Computed values

Crystal & Symmetry & System & Functional & Result \\
\hline
InGa2BP4 & R3m & +1% biaxial strain in the (0001) plane & PBEsol & cell volume per atom 19 A^3/atom \\
NbWRhAl & P4mm & - & r2SCAN & heat of formation -0.3 eV/atom \\